| compound | system | theory | remark | result |
|---|---|---|---|---|
| clean Cu(111) | reaction C6H13S* → C6H13* + S* at a full inhibitor layer of hexanethiol (bound by HexSH → C6H13S* + ½ H2; 6.1 per nm²), 1.48 nm² supercell | rev-vdW-DF2//r2SCAN+rVV10 | r2SCAN+rVV10 missed its lab check on layers' densities and losses; the products may lie far above their lowest places | reaction energy with products adsorbed 1.31 eV |
| the reaction cyclo[CH(SiCl3)CHCHCHCH]* → cyclo[CH(SiCl2)CHCHCHCH]* + Cl* on Si-terminated tetragonal MoSi2(112) | - | RPBE//rev-vdW-DF2 | not checked against measurements; the surface itself rearranges | reaction energy with each species adsorbed separately -0.55 eV |
| Langmuir–Hinshelwood step H2* + Cl* → HCl* + H* on Al/Sc-terminated Al3Sc(111) | - | r2SCAN+rVV10//rev-vdW-DF2 | not checked against measurements | reaction energy with each species adsorbed separately 1.20 eV |
| Ti(CH2)Cl3* dissociation to TiCl3* + CH2* on Si-terminated TiSi2 (C54) (111) | - | r2SCAN+rVV10//rev-vdW-DF2 | this method puts whole depositions too far uphill | reaction energy with each species adsorbed separately -0.03 eV |
| clean Si(001)-2×1 | reaction Si2Cl6(g) → SiCl3* + SiCl3* (dissociative adsorption; the two halves go to the two atoms of one dimer) at whichever two nearby dimer atoms give the lowest path (bare Si and bare Si), 2.36 nm² cell | RPBE//r2SCAN+rVV10 | not checked against measurements | E(product) − E(separated reactants) -1.37 eV |
| dissociation step *CCHCHCH(O)CC → *CCHCHCHO + *C2 on the (321) facet of Mo | - | r2SCAN+rVV10//rev-vdW-DF2 | not checked against measurements | reaction energy with each species adsorbed separately -0.76 eV |
| reaction Rh(acac)(CO)2* → Rh(acac)(CO)* + CO* on Al/Rh-terminated RhAl(110) | acac: acetylacetonate | rev-vdW-DF2 | this method puts whole depositions too far uphill | reaction energy with each species adsorbed separately -0.64 eV |
| surface reaction CHNH_ads → CNH_ads + H_ads on single-crystal Rh(111) | - | rev-vdW-DF2 | not checked against measurements | reaction energy with each species adsorbed separately 0.01 eV |
| pristine wurtzite ZnO(10-10) | etch step *Zn + *OH + HF(g) → *Zn-F + H2O(g) (HF turning OH into H2O; once the site has reacted with 1 HF), 1.34 nm² surface cell | RPBE//r2SCAN+rVV10 | not checked against measurements | ΔE (separated reactants → separated products) -0.29 eV |
| OH-terminated α-cristobalite SiO2(101) (single silanols, 4.9 OH/nm²) | reaction O-H* + Ru(EtCp)2 → O-Ru(EtCp)* + EtCpH (Ru(EtCp)2 = bis(ethylcyclopentadienyl)ruthenium) at a full inhibitor layer of (dimethylamino)trimethylsilane (bound by SiMe3(NMe2) + H* → SiC3H9* + C2H7N; 2.5 per nm²), 1.63 nm² supercell | HSE06-D3(BJ)//r2SCAN+rVV10 | not checked against measurements | energy change of reaction from isolated reactants to adsorbed products 2.74 eV; ΔE_rxn (separated reactants → separated products) 2.44 eV |
| surface reaction SiH2CH2CHCH2(a) → CH2CHCH2(a) + SiH2(a) on Si-terminated MnP-structured RhSi(011) (axes b < a < c) | - | rev-vdW-DF2 | not checked against measurements | reaction energy with each species adsorbed separately 0.09 eV |
| (0001) surface of β-Si3N4 with 6.0 OH and 6.0 NH groups per square nanometre | reaction O-H* + Ru(PhEt)(Et-chd) → O-Ru(Et-chd)(PhEt·H)* (Ru(PhEt)(Et-chd) = (1-ethyl-1,4-cyclohexadiene)(ethylbenzene)ruthenium), 1.50 nm² supercell | rev-vdW-DF2//r2SCAN+rVV10 | not checked against measurements; the slab has a lower form | energy change of reaction from isolated reactants to adsorbed products -0.03 eV |
| clean Ru(0001) | reaction Ru(dmbd)(CO)3 → Ru(dmbd)(CO)2* + CO* (Ru(dmbd)(CO)3 = tricarbonyl(2,3-dimethylbutadiene)ruthenium) at a full inhibitor layer of (dimethylamino)trimethylsilane (bound by SiMe3(NMe2) → SiC5H14N* + ½ H2; 1.9 per nm²), 1.57 nm² supercell | r2SCAN+rVV10 | not checked against measurements; the inhibitors move aside, over an unknown barrier | energy change of reaction from isolated reactants to adsorbed products -2.37 eV |
| hydroxylated α-Al2O3(0001) surface (15.3 bridging OH/nm²) | etch step *Al + *OH + HBr(g) → *Al-Br + H2O(g) (HBr turning OH into H2O), 1.37 nm² surface cell | HSE06-D3(BJ)//r2SCAN+rVV10 | not checked against measurements | ΔE_rxn (separated reactants → separated products) 0.11 eV; lowest reaction energy found among the sites, separated reactants to separated products 0.11 eV |
| the reaction CH3CH2CH2CH2* → CH3CH2CH2CH* + H* on Pt(111) | - | RPBE//rev-vdW-DF2 | not checked against measurements | reaction energy with each species adsorbed separately 0.07 eV |
| surface reaction Si2H6* + Cl* → SiH3SiH2* + HCl* on the Ru/Si-terminated (110) surface of CsCl-type RuSi | - | optB88-vdW//rev-vdW-DF2 | not checked against measurements; an adsorbate has partly split; a bond is so stretched that an adsorbate may be little more than its pieces | reaction energy with each species adsorbed separately 0.82 eV |